- σ-Ni₂P₂O₇ (P2₁/c, no. 14): r2SCAN meta-GGA (remark: not the ground state) largest atomic spin magnetic moment 1.730 Bohr magnetons
- orthorhombic CsLi₂Sb (Pmmn, no. 59), (100) surface plane, 19.1 Å thick layer: DFT-LDA ionization potential 3.13 eV
- Mg2Zn2S3Se (R3m), Ga substituting for Zn (next to 4 S), 1 in 8: HSE06 hybrid DFT (remark: doubtful) theoretical largest gap near E_F 1.921 eV, total spin moment per cell 0.500 Bohr magnetons, largest atomic spin magnetic moment 0.162 Bohr magnetons
- corundum-type Ti2O3 (R-3c): DFT-LDA average DOS within approximately ±0.4 eV of the Fermi level 0.585 states/eV per atom
- orthorhombic TaNbSi (Fmmm, no. 69), (110) surface plane, 8.8 Å thick layer: DFT (PBEsol) surface formation energy 2.65 J m-2
- monoclinic Li₂CuSbS₄ (Pc, no. 7): DFT (PBEsol) theoretical VBM–CBM gap 0.94 eV
- orthorhombic Pb₃SeTe₂ (Immm, no. 71), (001) surface plane, 20.1 Å thick layer: r2SCAN meta-GGA ionization potential 4.74 eV
- orthorhombic LuZrCoNiAl (Pmm2, no. 25): MACE-MPA-0 (machine-learned potential) V/N 16.8 Å³ per atom
- NiS2, sheet: r2SCAN+rVV10 ionization potential 5.46 eV
- hexagonal LaY₂In₆ (P6/mmm, no. 191), neutral yttrium-on-indium antisite defect (YIn), 27-atom cell, chemical potentials of the pure elements: mBEEF (remark: doubtful: it includes the strain energy of another functional's geometry) energy of formation 0.72 eV
- monoclinic WMoSe₂Te₂ (Cm, no. 8): rVV10 incompressibility 43 GPa
- 1T-NbS₂, zinc at the niobium position (ZnNb), 1 out of 9: MACE-MPA-0 (machine-learned potential) (remark: doubtful: it includes the strain energy of another functional's geometry) ΔE_sub 2.48 eV